{"formula": "Ga₄P₂AsSb", "sg": "R3m, rhombohedral", "xc": "PBE+D3(BJ)", "remark": "doubtful: it includes the strain energy of another functional's geometry", "ΔEf [eV/atom]": -0.24}